Calculated properties

According to GGA-PBEsol, a periodically ordered alloy containing 1 Ni_W per 16 W lattice sites in W (space group Im3̄m) (neutral W15Ni cell of symmetry Pm-3m) has an average cell edge a reduced to the host unit cell of 3.137 Å.